Task: estimate the HISS result for cubic perovskite MnKCl3 (-3% biaxial strain in the (111) plane, other dimensions held).
Answer: magnetization M 0.0 μ_B/atom